PBEsol+DMFT predicts that NiSi2P3 (Cm, no. 8) has a largest lasting moment of a d shell in the paramagnet of 0.081 μB, a largest instantaneous moment of a d shell of 0.986 μB and a mass enhancement of the quasiparticles of 1.183.
HSE predicts that Ti4PbSiN2 (P-6m2, no. 187) (constrained to the Ti4SnSiN2 lattice) has a calculated band gap of 0.00 eV.
r²SCAN predicts that BaCoBi2 (Cmcm) (spins alternating (100) planes) (remark: doubtful: the run may have ended in a false, metastable or unconverged electronic or spin state) has a density of states within about 0.4 eV of the Fermi level of 0.718 states/eV per atom, a largest spin moment on one atom of 1.518 μB and an energy relative to the ferromagnetic start of 75.99 meV per Co atom.
HSE predicts that NaLiGeTeO6 (R3, no. 146) (constrained to the NaLiTiTeO6 lattice) has an onset of strong absorption (10 per μm) of 5.669 eV, a reflectance at 589 nm of 7.106 %, a refractive index at 589 nm of 1.727, an extinction coefficient at 589 nm of 0.000, a refractive index at 193 nm of 2.005 and an extinction coefficient at 193 nm of 0.397.
GGA-PBEsol predicts that MgMnSn (P4/nmm, no. 129) (alternating spin-up and spin-down (110) planes) has a volume of 19.4 Å³/atom.
r2SCAN+D3(BJ) predicts that YPd2Al (P63/mmc) (+2% biaxial strain in the (0001) plane) (remark: doubtful) has an energy relative to the unstrained cell of 8.677 meV/atom.
r²SCAN gives Ti3TaAl2C2 (P3m1, no. 156) (+1.5% (10-10) biaxial strain) a density of states within about 0.2 eV of the Fermi level of 0.346 states/eV per atom, an energy relative to the unstrained cell of 6.827 meV/atom and a mean in-plane stress, positive in tension of 5.204 GPa.
HSE gives TiMoIr2Co4 (Amm2, no. 38) a volume of 12.2 Å³/atom.
GGA-PBEsol predicts that rock-salt SnSe (Fm-3m) has a formation energy of -0.45 eV/atom. When SnSe (Pnma) is measured, the formation enthalpy is -91 kJ/mol.
HSE gives Pb4SnSe5 (R-3m, no. 166) (at 4.5 GPa) a volume of 26.8 Å³/atom.
r2SCAN+D3(BJ) predicts that PdN2F14 (I4/m, no. 87) (+4.5% (001) biaxial strain) has an energy relative to the unstrained cell of 2.195 meV/atom and a mean in-plane stress, positive in tension of 1.080 GPa.
GGA-PBEsol predicts that YScIn2N4 (I-4m2, no. 119) has a mean electron effective mass of 0.19 m_e.
r2SCAN+D3(BJ) gives Sn2PtS6 (C2/m) (at 6 GPa) a calculated band gap of 1.14 eV.
r²SCAN predicts that WTiCSi (R3m, no. 160) has a lattice constant a of 3.074 Å, a lattice constant c of 19.16 Å, a density of 8.636 g/cm³ and a mean distance to the nearest neighbour of 2.244 Å.
WC predicts that TiTaRe4 (F-43m) (on the lattice of TiTaCr4) has a calculated band gap of 0.00 eV.
PBEsol+DMFT predicts that MgVCl6 (R-3, no. 148) has a largest lasting moment of a d shell in the paramagnet of 1.090 μB and a largest instantaneous moment of a d shell of 1.701 μB.